DD-r2SCAN run on 4H-carborundum, diffusion of Si-site As via Si vacancies, path: the lowest for long-range travel within one plane, charge -2 (remark: a rival form or path lies close; the supercell may bias an open shell's anisotropy; not checked against measurements) finished: strain derivative of the migration barrier for biaxial strain in the (001) plane (tensile positive) = -13 meV/%, lower limit over orientations of the slope of hopping barrier versus tensile strain, uniaxial loading along [100] = -41 meV/%, max. dE_m/dε over orientations (uniaxial stress ∥ [100], tensile ε > 0) = 61 meV/%
PBEsol run on monoclinic hafnium(IV) oxide (P2_1/c, no. 14), interstitial Mn (Mn_i) diffusion, path: the lowest for long-range travel within one plane, charge +3 (remark: a rival form or path lies close; the supercell may bias an open shell's anisotropy; not checked against measurements) finished: strain derivative of the migration barrier for biaxial strain in the (001) plane (tensile positive) = -24 meV/%, strain sensitivity of the diffusion (migration) barrier, ∂Em/∂ε, uniaxial stress along [100], tension positive = -74 meV/%